Simulation summary

Within r2SCAN molecular dynamics, the indium recoil atom in InP in F-43m (T = 0 K, N = 144 atoms, CN = 4 (P), PKA direction [0.27 -0.77 1], 48° off the PKA→P bond vector, impact parameter b = 1.0 Å to In 4.0 Å ahead) (remark: not checked against measurements) is found to have a stored energy of the relaxed damage for a recoil energy of 15.7 eV of 5.48 eV and a stored energy of the relaxed damage for a recoil energy of 17.2 eV of 5.48 eV. Within HSE06 on r2SCAN geometries, the arsenic recoil atom in AlAs in F-43m (PKA coordinated by 4 Al, 144-atom supercell, 0 K, recoil direction [0.32 -0.48 1], 26° from the direction to a bonded neighbor, impact parameter 1.1 Å with the Al atom 2.2 Å ahead, single trajectory, PKA energy 18.8 eV) (remark: not checked against measurements) is found to have a stored defect energy after relaxation of 5.48 eV. Within HSE06 on r2SCAN geometries, the oxygen recoil atom in HfO2 (baddeleyite-type monoclinic cell, a < b < c, β = 99°, recoil atom bonded to 4 Hf, 192-atom supercell at 0 K, PKA direction [-0.2 -0.29 -1], 33° off the direction to a bonded neighbour, impact parameter 0.9 Å to the O atom 2.5 Å ahead, single trajectory, PKA energy 42.8 eV) (remark: not checked against measurements) is found to have a stored defect energy after relaxation of 5.88 eV. Within HSE06 on r2SCAN geometries, the oxygen recoil atom in Si2N2O (sinoite phase, lattice parameters c < b < a, knock-on atom bound to 2 Si, supercell of 200 atoms at 0 K, launched with 22.6 eV in the [-0.39 1 -0.21] direction, 48° from head-on toward a bonded neighbour, N atom 2.6 Å ahead and 0.6 Å off the launch line, single run) (remark: not checked against measurements) is found to have a stored defect energy after relaxation of 9.33 eV. Within r2SCAN, the gallium recoil atom in GaN in P63mc (WZ, 4 bonds to N, 192-atom cell, 0 K, knock-on ≈3° off [0001], 3° from head-on with a bonded atom, impact parameter b = 0.1 Å to N 1.9 Å ahead, E_PKA = 42.8 eV, single run) (remark: not checked against measurements) is found to have a stored defect energy after relaxation of 8.15 eV. Within r2SCAN, a recoiling Ga atom in GaSb in F-43m (bonded to 4 Sb, 144-atom cell at 0 K, kicked about 3° off [100], 53° from pointing at a bonded neighbour, on a line that passes 2.0 Å from the Sb atom 4.7 Å ahead, one trajectory after a recoil of 13.1 eV) (remark: not checked against measurements) is found to have a stored defect energy after relaxation of 1.40 eV. The sulfur recoil atom in MoS2 (2H phase, CN = 3 (Mo), 150-atom supercell, T = 0 K, r2SCAN+rVV10 lattice parameters, v₀ ∥ [0.8 -1 0.2 -0.14], 60° from a bond axis, miss distance 1.4 Å to the S atom 2.8 Å ahead, single MD trajectory, 13.1 eV PKA) was studied in PBEsol on r2SCAN geometries (remark: not checked against measurements), where its stored defect energy after relaxation equals 5.55 eV. Within r2SCAN, the tellurium recoil atom in Sb2Te3 (tetradymite structure, recoil atom with 6 Sb bonds, 140-atom supercell at 0 K, r2SCAN+rVV10 equilibrium lattice, kicked along [0.61 -1 0.39 -0.08], 37° off the nearest bond, line of flight 1.6 Å from the Te atom 4.0 Å ahead, one trajectory, recoil energy 20.6 eV) (remark: not checked against measurements) is found to have a stored defect energy after relaxation of 1.87 eV.